First-principles data

Calculations on oxygen-site tellurium (Te_O) in baddeleyite (ZrO2) (on the O site with 4 Zr neighbours at a mean 2.21 Å, net spin 1 μB at charge +3 and 0 μB at charge +2, in a metastable form at charge +2) with DD-r2SCAN (remark: it has rearranged away from the named sites; one charge is never the lowest (negative U); such values missed their lab check) yield a relaxation energy in charge state +3, from the equilibrium geometry of charge state +2 of 1.18 eV, a Huang–Rhys factor S for relaxation in charge state +3 from the geometry of charge state +2 of 35, an effective vibrational quantum ħΩ at charge +3 along the generalized coordinate Q between charge states +3 and +2 of 28 meV, a relaxation energy in charge state +2, from the equilibrium geometry of charge state +3 of 1.36 eV, a Huang–Rhys factor S for relaxation in charge state +2 from the geometry of charge state +3 of 42 and an effective vibrational quantum ħΩ at charge +2 along the generalized coordinate Q between charge states +3 and +2 of 28 meV. Calculations on Rh on Si's site in beta-Si3N4 (space group P63/m) (net spin 1 μB at charge -4 and 0 μB at charge -5) with HISS (remark: an unsure charge correction; such values missed their lab check) yield a relaxation energy in charge state -4, from the equilibrium geometry of charge state -5 of 0.99 eV, a Huang–Rhys factor S for relaxation in charge state -4 from the geometry of charge state -5 of 28, an effective vibrational quantum ħΩ at charge -4 along the generalized coordinate Q between charge states -4 and -5 of 29 meV, a relaxation energy in charge state -5, from the equilibrium geometry of charge state -4 of 1.21 eV, a Huang–Rhys factor S for relaxation in charge state -5 from the geometry of charge state -4 of 26 and an effective vibrational quantum ħΩ at charge -5 along the generalized coordinate Q between charge states -4 and -5 of 42 meV. With HISS, we obtain for silicon-site cadmium (Cd_Si) in alpha-quartz SiO2 (net spin 4 μB at charge +2 and 3 μB at charge +1, in a metastable form at charge +1) (remark: the same atoms are lower as another defect; the spin is unsure; such values missed their lab check) a relaxation energy in charge state +2, from the equilibrium geometry of charge state +1 of 1.32 eV, a Huang–Rhys factor S for relaxation in charge state +2 from the geometry of charge state +1 of 50, an effective vibrational quantum ħΩ at charge +2 along the generalized coordinate Q between charge states +2 and +1 of 21 meV, a relaxation energy in charge state +1, from the equilibrium geometry of charge state +2 of 1.44 eV, a Huang–Rhys factor S for relaxation in charge state +1 from the geometry of charge state +2 of 46 and an effective vibrational quantum ħΩ at charge +1 along the generalized coordinate Q between charge states +2 and +1 of 25 meV. With DD-r2SCAN, we obtain for carbon-site beryllium (Be_C) in 4H-SiC (space group P63mc, #186) (on the quasi-cubic site of C, net spin 2 μB at charge +2 and 3 μB at charge +1, in a metastable form at charge +2) (remark: it has rearranged away from the named sites; one charge is never the lowest (negative U); such values missed their lab check) a relaxation energy in charge state +2, from the equilibrium geometry of charge state +1 of 1.02 eV and a relaxation energy in charge state +1, from the equilibrium geometry of charge state +2 of 1.20 eV. With HSE06, we obtain for an oxygen monovacancy (V_O) in monoclinic HfO2 (on the O site with 4 Hf neighbours at a mean 2.20 Å, net spin 1 μB at charge +1 and 0 μB at charge 0, in a metastable form at charge +1) (remark: such values missed their lab check) a relaxation energy in charge state +1, from the equilibrium geometry of charge state 0 of 1.01 eV, a Huang–Rhys factor S for relaxation in charge state +1 from the geometry of charge state 0 of 31, an effective vibrational quantum ħΩ at charge +1 along the generalized coordinate Q between charge states +1 and 0 of 26 meV, a relaxation energy in charge state 0, from the equilibrium geometry of charge state +1 of 1.00 eV, a Huang–Rhys factor S for relaxation in charge state 0 from the geometry of charge state +1 of 30 and an effective vibrational quantum ħΩ at charge 0 along the generalized coordinate Q between charge states +1 and 0 of 27 meV. With HSE06, we obtain for the indium–vacancy complex (In_Si–V_Si) in diamond cubic Si (net spin 2 μB at charge -1 and 1 μB at charge -2) (remark: it has rearranged away from the named sites; the spin is unsure; such values missed their lab check) a relaxation energy in charge state -1, from the equilibrium geometry of charge state -2 of 0.04 eV, a Huang–Rhys factor S for relaxation in charge state -1 from the geometry of charge state -2 of 1.7, an effective vibrational quantum ħΩ at charge -1 along the generalized coordinate Q between charge states -1 and -2 of 25 meV, a relaxation energy in charge state -2, from the equilibrium geometry of charge state -1 of 0.04 eV, a Huang–Rhys factor S for relaxation in charge state -2 from the geometry of charge state -1 of 1.7 and an effective vibrational quantum ħΩ at charge -2 along the generalized coordinate Q between charge states -1 and -2 of 24 meV. With DD-r2SCAN, we obtain for a gold interstitial (Au_i) in corundum (Al2O3) (net spin 0 μB at charge +5 and 1 μB at charge +4) (remark: the same atoms are lower as another defect; one charge is never the lowest (negative U); an unsure charge correction; such values missed their lab check) a relaxation energy in charge state +5, from the equilibrium geometry of charge state +4 of 1.58 eV, a Huang–Rhys factor S for relaxation in charge state +5 from the geometry of charge state +4 of 21, an effective vibrational quantum ħΩ at charge +5 along the generalized coordinate Q between charge states +5 and +4 of 69 meV, a relaxation energy in charge state +4, from the equilibrium geometry of charge state +5 of 1.71 eV, a Huang–Rhys factor S for relaxation in charge state +4 from the geometry of charge state +5 of 25 and an effective vibrational quantum ħΩ at charge +4 along the generalized coordinate Q between charge states +5 and +4 of 63 meV. Calculations on a substitutional oxygen impurity (O_Ge) in diamond-cubic Ge (space group Fd-3m, #227) with r2SCAN with HSE06 band edges (remark: an unsure finite-size correction; a less sure level; unreliable, as a larger cell changes the relaxation energy greatly; this method missed its lab check on levels) yield a Franck–Condon relaxation energy on electron trapping by the 0 charge state of 0.19 eV and an avg. phonon energy (e⁻ capture at q = 0) of 30 meV. With DD-r2SCAN, we obtain for As on O's site in beta-Ga2O3 (space group C2/m) (on the O site with 3 Ga neighbours at a mean 1.91 Å, net spin 0 μB at charge +3 and 1 μB at charge +2, in a metastable form at charge +3) (remark: it has rearranged away from the named sites; a lower electronic state was found; one charge is never the lowest (negative U); such values missed their lab check) a relaxation energy in charge state +3, from the equilibrium geometry of charge state +2 of 2.13 eV, a Huang–Rhys factor S for relaxation in charge state +3 from the geometry of charge state +2 of 43, an effective vibrational quantum ħΩ at charge +3 along the generalized coordinate Q between charge states +3 and +2 of 47 meV, a relaxation energy in charge state +2, from the equilibrium geometry of charge state +3 of 1.99 eV, a Huang–Rhys factor S for relaxation in charge state +2 from the geometry of charge state +3 of 65 and an effective vibrational quantum ħΩ at charge +2 along the generalized coordinate Q between charge states +3 and +2 of 28 meV. Calculations on the manganese–vacancy complex (Mn_Ga–V_Ga) in wurtzite GaN (net spin 2 μB at charge -1 and 3 μB at charge -2) with HSE06 (remark: the spin is unsure; may be a broken-symmetry spin state; such values missed their lab check) yield a relaxation energy in charge state -1, from the equilibrium geometry of charge state -2 of 0.54 eV, a Huang–Rhys factor S for relaxation in charge state -1 from the geometry of charge state -2 of 13, an effective vibrational quantum ħΩ at charge -1 along the generalized coordinate Q between charge states -1 and -2 of 36 meV, a relaxation energy in charge state -2, from the equilibrium geometry of charge state -1 of 0.65 eV, a Huang–Rhys factor S for relaxation in charge state -2 from the geometry of charge state -1 of 14 and an effective vibrational quantum ħΩ at charge -2 along the generalized coordinate Q between charge states -1 and -2 of 39 meV. With r²SCAN, we obtain for hafnium-site tungsten (W_Hf) in ZrHfO4 (space group Pc, #7) (net spin 1 μB at charge +1 and 2 μB at charge 0) (remark: such values missed their lab check) a relaxation energy in charge state +1, from the equilibrium geometry of charge state 0 of 0.86 eV, a Huang–Rhys factor S for relaxation in charge state +1 from the geometry of charge state 0 of 16, an effective vibrational quantum ħΩ at charge +1 along the generalized coordinate Q between charge states +1 and 0 of 47 meV, a relaxation energy in charge state 0, from the equilibrium geometry of charge state +1 of 0.84 eV, a Huang–Rhys factor S for relaxation in charge state 0 from the geometry of charge state +1 of 16 and an effective vibrational quantum ħΩ at charge 0 along the generalized coordinate Q between charge states +1 and 0 of 46 meV. With DD-r2SCAN, we obtain for a substitutional copper impurity (Cu_C) in C (space group Fd-3m, #227) (net spin 3 μB at charge 0 and 2 μB at charge -1) (remark: such values missed their lab check) a relaxation energy in charge state 0, from the equilibrium geometry of charge state -1 of 0.20 eV, a Huang–Rhys factor S for relaxation in charge state 0 from the geometry of charge state -1 of 4.2, an effective vibrational quantum ħΩ at charge 0 along the generalized coordinate Q between charge states 0 and -1 of 47 meV, a relaxation energy in charge state -1, from the equilibrium geometry of charge state 0 of 0.18 eV, a Huang–Rhys factor S for relaxation in charge state -1 from the geometry of charge state 0 of 4.0 and an effective vibrational quantum ħΩ at charge -1 along the generalized coordinate Q between charge states 0 and -1 of 45 meV.